Computed values

Calculations on Al randomly substituted for V in Al<sub>3</sub>V (space group I4/mmm) (D022 structure, 6.2 per 100 lattice sites, or 25% of the V sites) with DFT (PBEsol) yield a typical distance from V to the nearest V of 3.74 Å, a typical distance from V to the nearest Al of 2.66 Å and a typical distance from Al to the nearest Al of 2.67 Å.